{"compound": "the reaction CH2CCHCCH* → CH2CCHC* + CH* on Ni/Si-terminated NiSi(111)", "method": "harmonic transition-state theory on r2SCAN+rVV10//rev-vdW-DF2", "remark": "the same calculation in rev-vdW-DF2 missed its lab check on barriers; the saddle has no imaginary mode on a rigid slab; a much lower path may exist", "lg(k_fwd/s⁻¹) at 200 °C": -8.7, "lg(k_fwd/s⁻¹) at 300 °C": -4.9, "lg(k_fwd/s⁻¹) at 400 °C": -2.3, "log10 of the backward rate constant in site⁻¹ s⁻¹ at 300 °C and unit coverages": -1.7, "log10 of the reactive sticking coefficient at 300 °C": 0.0}
{"compound": "the reaction Al(CH3CH(CH2)CH3)2I* → Al(CH3CH(CH2)CH3)2* + I* on Al-terminated θ-CuAl2(001)", "method": "harmonic transition-state theory on optB88-vdW//rev-vdW-DF2", "remark": "the same calculation in rev-vdW-DF2 missed its lab check on barriers", "lg(k_fwd/s⁻¹) at 200 °C": 11.5, "lg(k_fwd/s⁻¹) at 300 °C": 11.7, "lg(k_fwd/s⁻¹) at 400 °C": 11.9, "log10 of the backward rate constant in site⁻¹ s⁻¹ at 300 °C and unit coverages": 12.7, "log10 of the reactive sticking coefficient at 300 °C": 0.0}
{"compound": "CH2NH(ads) → CH2(ads) + NH(ads) on Mo(321)", "method": "harmonic transition-state theory on r2SCAN+rVV10//rev-vdW-DF2", "remark": "the same calculation in rev-vdW-DF2 missed its lab check on barriers", "lg(k_fwd/s⁻¹) at 200 °C": 6.6, "lg(k_fwd/s⁻¹) at 300 °C": 7.7, "lg(k_fwd/s⁻¹) at 400 °C": 8.6, "log10 of the backward rate constant in site⁻¹ s⁻¹ at 300 °C and unit coverages": -1.8, "log10 of the reactive sticking coefficient at 300 °C": 0.0}
{"compound": "decomposition of chemisorbed or physisorbed AlH3Cl to surface-bound AlH3 and Cl on Al/Co-terminated CoAl(110)", "method": "harmonic transition-state theory on rev-vdW-DF2", "remark": "this method missed its lab check on barriers", "lg(k_fwd/s⁻¹) at 200 °C": 11.6, "lg(k_fwd/s⁻¹) at 300 °C": 11.8, "lg(k_fwd/s⁻¹) at 400 °C": 12.0, "log10 of the backward rate constant in site⁻¹ s⁻¹ at 300 °C and unit coverages": 10.0}
{"compound": "the reaction Co(Cp)* + H* → Co* + CpH* on Co/Si-terminated CoSi(100)", "method": "harmonic transition-state theory on r2SCAN+rVV10//rev-vdW-DF2", "remark": "the same calculation in rev-vdW-DF2 missed its lab check on barriers; the energy of spin polarization is rev-vdW-DF2's; may be too high, as its change with spin is borrowed; the saddle is only one stage's, and another may be higher; DFT didn't follow the whole path; the slab's lower magnetic state isn't used", "log₁₀(k_1/s⁻¹), forward step, per site with θ = 1 for each adsorbed reactant, T = 200 °C": -24.3, "log₁₀(k_1/s⁻¹), forward step, per site with θ = 1 for each adsorbed reactant, T = 300 °C": -18.0, "log₁₀(k_1/s⁻¹), forward step, per site with θ = 1 for each adsorbed reactant, T = 400 °C": -13.6, "log10 of the backward rate constant in site⁻¹ s⁻¹ at 300 °C and unit coverages": -0.7}
{"compound": "(CH3)3CNH2* dissociation to CH3C(CH2)(CH3)NH2* + H* on F/Ir(111) with 11.6 F atoms/nm²", "system": "1.03 nm² cell", "method": "harmonic transition-state theory on r2SCAN+rVV10//rev-vdW-DF2", "remark": "the same calculation in rev-vdW-DF2 missed its lab check on clean surfaces' barriers; may be too fast, as any rise to the separated fragments isn't counted", "lg(k_fwd/s⁻¹) at 200 °C": 8.8, "lg(k_fwd/s⁻¹) at 300 °C": 9.5, "lg(k_fwd/s⁻¹) at 400 °C": 10.0}
{"compound": "the reaction C2H4* → 2 CH2* on Ru(10-15)", "method": "harmonic transition-state theory on RPBE//rev-vdW-DF2", "lg(k_fwd/s⁻¹) at 200 °C": 2.5, "lg(k_fwd/s⁻¹) at 300 °C": 4.4, "lg(k_fwd/s⁻¹) at 400 °C": 5.8, "log10 of the backward rate constant in site⁻¹ s⁻¹ at 300 °C and unit coverages": 6.2, "log10 of the reactive sticking coefficient at 300 °C": -2.6}
{"compound": "Cl–H bond cleavage in HCl* to form Cl* and H* on Ni-terminated δ-Ni2Si(100) (axis convention b < a < c)", "method": "harmonic transition-state theory on r2SCAN+rVV10//rev-vdW-DF2", "remark": "the same calculation in rev-vdW-DF2 missed its lab check on barriers; the saddle is mainly another motion than the bond's breaking", "lg(k_fwd/s⁻¹) at 200 °C": 12.5, "lg(k_fwd/s⁻¹) at 300 °C": 12.6, "lg(k_fwd/s⁻¹) at 400 °C": 12.6, "log10 of the backward rate constant in site⁻¹ s⁻¹ at 300 °C and unit coverages": 3.4, "log10 of the reactive sticking coefficient at 300 °C": 0.0}
{"compound": "HCN* dissociation to CH* + N* at the (111) surface of rhodium", "method": "harmonic transition-state theory on rev-vdW-DF2", "remark": "this method missed its lab check on barriers", "lg(k_fwd/s⁻¹) at 200 °C": 4.2, "lg(k_fwd/s⁻¹) at 300 °C": 5.7, "lg(k_fwd/s⁻¹) at 400 °C": 6.8, "log10 of the backward rate constant in site⁻¹ s⁻¹ at 300 °C and unit coverages": -0.6, "log10 of the reactive sticking coefficient at 300 °C": 0.0}
{"compound": "splitting of surface-bound SiH2SiH2 into 2 surface-bound SiH2 fragments on the ruthenium/silicon-terminated (110) face of CsCl-type RuSi", "method": "harmonic transition-state theory on rev-vdW-DF2", "remark": "this method missed its lab check on barriers; a bond is so stretched that an adsorbate may be little more than its pieces", "lg(k_fwd/s⁻¹) at 200 °C": 5.4, "lg(k_fwd/s⁻¹) at 300 °C": 6.6, "lg(k_fwd/s⁻¹) at 400 °C": 7.5}
{"compound": "the reaction CHCC* → CCC* + H* on Si-terminated NbSi2(10-12)", "method": "harmonic transition-state theory on r2SCAN+rVV10//rev-vdW-DF2", "remark": "the same calculation in rev-vdW-DF2 missed its lab check on barriers; the surface itself rearranges", "lg(k_fwd/s⁻¹) at 200 °C": 1.0, "lg(k_fwd/s⁻¹) at 300 °C": 3.0, "lg(k_fwd/s⁻¹) at 400 °C": 4.5, "log10 of the backward rate constant in site⁻¹ s⁻¹ at 300 °C and unit coverages": 3.9}
{"compound": "PF3* dissociation to PF2* + F* on Si-terminated PtSi(011) (cell axes ordered b < a < c)", "method": "harmonic transition-state theory on r2SCAN+rVV10//rev-vdW-DF2", "remark": "the same calculation in rev-vdW-DF2 missed its lab check on barriers", "lg(k_fwd/s⁻¹) at 200 °C": 4.4, "lg(k_fwd/s⁻¹) at 300 °C": 6.0, "lg(k_fwd/s⁻¹) at 400 °C": 7.2, "log10 of the backward rate constant in site⁻¹ s⁻¹ at 300 °C and unit coverages": -7.2, "log10 of the reactive sticking coefficient at 300 °C": -5.0}
{"compound": "surface decomposition of SiFN(CH3)2* to SiN(CH3)2* + F* on the Si termination of TiSi2(111) in the C54 phase", "method": "harmonic transition-state theory on r2SCAN+rVV10//rev-vdW-DF2", "remark": "the same calculation in rev-vdW-DF2 missed its lab check on barriers", "lg(k_fwd/s⁻¹) at 200 °C": 4.6, "lg(k_fwd/s⁻¹) at 300 °C": 6.3, "lg(k_fwd/s⁻¹) at 400 °C": 7.4, "log10 of the backward rate constant in site⁻¹ s⁻¹ at 300 °C and unit coverages": 9.4}
{"compound": "surface reaction Al(N(CH3)2)2F(ads) → Al(N(CH3)2)2(ads) + F(ads) on IrAl(110) with mixed Al/Ir termination", "method": "harmonic transition-state theory on rev-vdW-DF2", "remark": "this method missed its lab check on barriers", "lg(k_fwd/s⁻¹) at 200 °C": 2.3, "lg(k_fwd/s⁻¹) at 300 °C": 4.3, "lg(k_fwd/s⁻¹) at 400 °C": 5.7, "log10 of the backward rate constant in site⁻¹ s⁻¹ at 300 °C and unit coverages": 10.8, "log10 of the reactive sticking coefficient at 300 °C": 0.0}
{"compound": "SiF2I* dissociation to SiFI* + F* on Si-terminated IrSi(011) (cell axes ordered b < a < c)", "method": "harmonic transition-state theory on RPBE//rev-vdW-DF2", "lg(k_fwd/s⁻¹) at 200 °C": 7.3, "lg(k_fwd/s⁻¹) at 300 °C": 8.2, "lg(k_fwd/s⁻¹) at 400 °C": 8.8, "log10 of the backward rate constant in site⁻¹ s⁻¹ at 300 °C and unit coverages": 3.3}
{"compound": "reaction AlH* → Al* + H* on Al-terminated γ-TiAl(110)", "method": "harmonic transition-state theory on RPBE//rev-vdW-DF2", "lg(k_fwd/s⁻¹) at 200 °C": 2.0, "lg(k_fwd/s⁻¹) at 300 °C": 3.9, "lg(k_fwd/s⁻¹) at 400 °C": 5.2, "log10 of the backward rate constant in site⁻¹ s⁻¹ at 300 °C and unit coverages": 6.4}
{"compound": "decomposition of surface-bound CH into carbon and H adatoms on Cu(111)", "method": "harmonic transition-state theory on r2SCAN+rVV10//rev-vdW-DF2", "remark": "the same calculation in rev-vdW-DF2 missed its lab check on barriers", "lg(k_fwd/s⁻¹) at 200 °C": -5.0, "lg(k_fwd/s⁻¹) at 300 °C": -1.9, "lg(k_fwd/s⁻¹) at 400 °C": 0.4, "log10 of the backward rate constant in site⁻¹ s⁻¹ at 300 °C and unit coverages": 7.5}
{"compound": "fragmentation of surface-bound Mo(CO)2 into surface-bound Mo(CO) and CO on the (001) face of beta-Mo2N terminated by molybdenum and nitrogen", "method": "harmonic transition-state theory on rev-vdW-DF2", "remark": "this method missed its lab check on barriers; the surface itself rearranges; the saddle has no imaginary mode on a rigid slab", "lg(k_fwd/s⁻¹) at 200 °C": 1.6, "lg(k_fwd/s⁻¹) at 300 °C": 3.6, "lg(k_fwd/s⁻¹) at 400 °C": 5.0}
{"compound": "elementary step SiF2N(CH3)2* + * → N(CH3)2* + SiF2* on Si-terminated TaSi2(10-12)", "method": "harmonic transition-state theory on RPBE//rev-vdW-DF2", "lg(k_fwd/s⁻¹) at 200 °C": 6.6, "lg(k_fwd/s⁻¹) at 300 °C": 7.9, "lg(k_fwd/s⁻¹) at 400 °C": 8.8, "log10 of the backward rate constant in site⁻¹ s⁻¹ at 300 °C and unit coverages": 12.0}
{"compound": "loss of one Cl atom from adsorbed SiCl3F to the surface, forming SiCl2F* and Cl*, on Si-terminated NiSi2(111)", "method": "harmonic transition-state theory on RPBE//rev-vdW-DF2", "remark": "the reactant is unbound in this method, so this means little", "lg(k_fwd/s⁻¹) at 200 °C": 1.5, "lg(k_fwd/s⁻¹) at 300 °C": 3.3, "lg(k_fwd/s⁻¹) at 400 °C": 4.6}
{"compound": "dissociation of Al(acac)Cl2* into Al(acac)Cl* and Cl* on Al/Rh-terminated RhAl(110)", "system": "acac: acetylacetonate", "method": "harmonic transition-state theory on r2SCAN+rVV10//rev-vdW-DF2", "remark": "the same calculation in rev-vdW-DF2 missed its lab check on barriers", "lg(k_fwd/s⁻¹) at 200 °C": 8.5, "lg(k_fwd/s⁻¹) at 300 °C": 9.2, "lg(k_fwd/s⁻¹) at 400 °C": 9.7, "log10 of the backward rate constant in site⁻¹ s⁻¹ at 300 °C and unit coverages": 6.5, "log10 of the reactive sticking coefficient at 300 °C": 0.0}
{"compound": "reaction C2H4* → 2 CH2* on Mo/Si-terminated tetragonal MoSi2(110)", "method": "harmonic transition-state theory on r2SCAN+rVV10//rev-vdW-DF2", "remark": "the same calculation in rev-vdW-DF2 missed its lab check on barriers", "lg(k_fwd/s⁻¹) at 200 °C": -3.8, "lg(k_fwd/s⁻¹) at 300 °C": -0.7, "lg(k_fwd/s⁻¹) at 400 °C": 1.6, "log10 of the backward rate constant in site⁻¹ s⁻¹ at 300 °C and unit coverages": -1.9, "log10 of the reactive sticking coefficient at 300 °C": -5.6}
{"compound": "CH3N(C)CH2CNCH2* dissociation to CH3N(C)CH2CNCH* + H* at the (111) surface of nickel", "method": "harmonic transition-state theory on r2SCAN+rVV10//rev-vdW-DF2", "remark": "the same calculation in rev-vdW-DF2 missed its lab check on barriers", "lg(k_fwd/s⁻¹) at 200 °C": 10.1, "lg(k_fwd/s⁻¹) at 300 °C": 10.7, "lg(k_fwd/s⁻¹) at 400 °C": 11.2, "log10 of the backward rate constant in site⁻¹ s⁻¹ at 300 °C and unit coverages": 8.0}
{"compound": "elementary step CCCCC* + * → CCC* + C2* on Al-terminated Al3Ti(110)", "method": "harmonic transition-state theory on r2SCAN+rVV10//rev-vdW-DF2", "remark": "the same calculation in rev-vdW-DF2 missed its lab check on barriers", "lg(k_fwd/s⁻¹) at 200 °C": 2.8, "lg(k_fwd/s⁻¹) at 300 °C": 4.7, "lg(k_fwd/s⁻¹) at 400 °C": 6.1, "log10 of the backward rate constant in site⁻¹ s⁻¹ at 300 °C and unit coverages": -2.7}
{"compound": "the reaction Ta(NH3)Cl* → Ta(HCl)(NH2)* on N-terminated ε-TaN(10-11)", "method": "harmonic transition-state theory on rev-vdW-DF2", "remark": "this method missed its lab check on barriers; only an estimate, as no saddle converged", "lg(k_fwd/s⁻¹) at 200 °C": -3.0, "lg(k_fwd/s⁻¹) at 300 °C": -0.2, "lg(k_fwd/s⁻¹) at 400 °C": 1.7, "lg(k_rev/s⁻¹) at 300 °C": 12.3}
{"compound": "reaction Sc(CH3C(CH2)CH3)Cp2* → ScCp2* + CH3C(CH2)CH3* on Al/Sc-terminated Al3Sc(111)", "method": "harmonic transition-state theory on r2SCAN+rVV10//rev-vdW-DF2", "remark": "the same calculation in rev-vdW-DF2 missed its lab check on barriers; the path may rise further; only an estimate, as no saddle converged", "lg(k_fwd/s⁻¹) at 200 °C": 11.8, "lg(k_fwd/s⁻¹) at 300 °C": 11.9, "lg(k_fwd/s⁻¹) at 400 °C": 11.9, "log10 of the backward rate constant in site⁻¹ s⁻¹ at 300 °C and unit coverages": 6.3}
{"compound": "reaction AlCpCl* → AlCl* + (Cp)* on Al/Ni-terminated NiAl(110)", "method": "harmonic transition-state theory on r2SCAN+rVV10//rev-vdW-DF2", "remark": "the same calculation in rev-vdW-DF2 missed its lab check on barriers", "lg(k_fwd/s⁻¹) at 200 °C": 9.7, "lg(k_fwd/s⁻¹) at 300 °C": 10.1, "lg(k_fwd/s⁻¹) at 400 °C": 10.4, "log10 of the backward rate constant in site⁻¹ s⁻¹ at 300 °C and unit coverages": 10.3}
{"compound": "CO2* dissociation to CO* + O* at the (0001) surface of cobalt", "method": "harmonic transition-state theory on RPBE//rev-vdW-DF2", "lg(k_fwd/s⁻¹) at 200 °C": 3.1, "lg(k_fwd/s⁻¹) at 300 °C": 4.5, "lg(k_fwd/s⁻¹) at 400 °C": 5.5, "log10 of the backward rate constant in site⁻¹ s⁻¹ at 300 °C and unit coverages": 1.6, "log10 of the reactive sticking coefficient at 300 °C": -10.1}